Task: estimate the DFT (r2SCAN) result for AgIn (P3̄m1) (+1% biaxial strain in the (0001) plane).
Answer: a 3.236 Å, unit-cell parameter c 9.424 Å, crystallographic density Dx 8.654 g/cc, mean distance to the closest neighbouring atom 2.902 Å, minimum first-shell distance around Ag 2.840 Å and distance from silver to the furthest atom in its first coordination sphere 3.236 Å